amorphous form of InGaZnO4, In atom (bonded to 6 O; 3.07 Å from the defect) at interstitial H (charge -1; as H on metal; nearest metals Ga at 1.6 Å, In at 2.5 Å, In at 2.8 Å, In at 3.1 Å and Ga at 3.2 Å) by DFT-r2SCAN (remark: such values missed their lab check, which had only other elements; a learned potential made the glass; usually not the lowest form at this charge) => quadrupole coupling C_Q of ¹¹⁵In 184 MHz, field-gradient asymmetry η 0.77